First-principles data

[r2SCAN] Bi2ClF5 [Immm, orthorhombic]: energy of formation = -2.4 eV per atom
[r2SCAN] Mg6AgAu3 [P2_1/m, monoclinic]: nearest neighbours (Mg–Au) = 2.72 Å, nearest neighbours (Mg–Ag) = 2.79 Å, nearest neighbours (Mg–Mg) = 2.92 Å
[r2SCAN] FeNiRhPd [Pmmm, orthorhombic]: nearest neighbours (Fe–Rh) = 2.60 Å, nearest neighbours (Ni–Pd) = 2.60 Å
[r2SCAN] Ti2AuN [Cmcm, orthorhombic]: calculated band gap with spin-orbit coupling = 0.00 eV
[r²SCAN+rVV10] Rb2CeCl8 [C2/m, monoclinic]: band centre from the valence band top (filled shells, Cl 3p) = -1.44 eV
[r2SCAN] MnCu3 [Pm-3m, cubic]: elastic constant (C11) = 172 GPa, elastic constant (C12) = 119 GPa, elastic constant (C44) = 84.8 GPa
[r2SCAN] CoPtSi4 [P4/mmm, tetragonal]: volume = 14 Å³ per atom
[r2SCAN] Zr8C4O [P-4m2]: permittivity at 633 nm (ε1) = 1.4, permittivity at 633 nm (ε2) = 13
[r2SCAN] CuCoTiS4 [Imma, orthorhombic]: reflectance (450 nm) = 38 %, reflectance (550 nm) = 43 %, reflectance (633 nm) = 43 %, reflectance (650 nm) = 43 %
[r2SCAN] Ca2YAu3 [Cmmm]: electrons per atom (filled shells, Y 4d) = 2.3, band centre from the Fermi level (filled shells, Y 4d) = -2.51 eV, electrons per atom (filled shells, Au 5d) = 9.7, band centre from the Fermi level (filled shells, Au 5d) = -4.81 eV
[r²SCAN+rVV10] Gd2SiBr2 [P-3m1]: Neel temperature = 20 K, mean field temperature = 37 K, Curie Weiss temperature = -68 K, magnon bandwidth = 3.9 meV, fastest magnon speed = 2.0 km/s, slowest magnon speed = 0.66 km/s
[r2SCAN] Nb3GeN [Cmcm, orthorhombic]: elastic constant (C44) = 64.1 GPa, elastic constant (C55) = 124 GPa, elastic constant (C66) = 149 GPa
[r2SCAN] triple perovskite NaBa3Ir2O9 [P6_3/mmc, hexagonal]: gap slope with pressure = 7.0 meV/GPa, calculated gap slope with log volume = -0.64 eV, calculated least direct gap slope with log volume = -0.92 eV, log moment slope with log volume = 0.19, hydrostatic bulk modulus = 91.1 GPa
[r²SCAN+rVV10] Ga2SnGeS6 [Fdd2, orthorhombic]: gap slope with pressure = 91.8 meV/GPa, calculated gap slope with log volume = -2.64 eV, calculated least direct gap slope with log volume = -2.64 eV, hydrostatic bulk modulus = 28.7 GPa
[r²SCAN+U+rVV10] Ti3TeCl7 [P3m1, trigonal]: elastic constant (C11) = 54.3 GPa, elastic constant (C12) = 11.0 GPa, elastic constant (C13) = 3.7 GPa, elastic constant (C33) = 18.3 GPa, elastic constant (C44) = 3.2 GPa, elastic constant (C14) = -0.6 GPa
[r²SCAN+rVV10] 2H-tantalum disulfide [P6_3/mmc, hexagonal]: gap slope with pressure = -16.9 meV/GPa, calculated gap slope with log volume = 0.62 eV, calculated least direct gap slope with log volume = 0.23 eV, log moment slope with log volume = 0.68, hydrostatic bulk modulus = 36.5 GPa